With PET-MAD-S 1.6+D3(BJ) (machine-learned potential), we obtain for Br5Cl3Nb2 (Cm, monoclinic) a polycrystalline shear modulus in the Voigt-Reuss-Hill approximation of 8.50 GPa, an isotropic Young's modulus in the Voigt–Reuss–Hill (VRH) scheme of 21.86 GPa, an ω_max(Γ) of the simulation cell of 342.8 cm^-1 and an alloy formation enthalpy from the C2/m parent compounds NbCl4 and NbBr4 of 10.59 meV/atom.

With PET-OMAD-S (machine-learned potential), we obtain for Al7AsInSb7 (Cm, monoclinic) a polycrystalline shear modulus in the Voigt-Reuss-Hill approximation of 27.79 GPa, an isotropic Young's modulus in the Voigt–Reuss–Hill (VRH) scheme of 70.52 GPa, an ω_max(Γ) of the simulation cell of 331.5 cm^-1, an alloy formation enthalpy from the Fmm2 parent compounds In8Sb7As and Al8Sb7As of 2.937 meV/atom, a Voigt-Reuss-Hill Poisson ratio ν_VRH of 0.269 and a Vickers hardness (empirical model) of 4.196 GPa.